DFT (r2SCAN) predicts that trigonal CsNb$_9$C$_6$Se$_6$ in P$\bar{3}$1m has a B$_0$ of 71 GPa.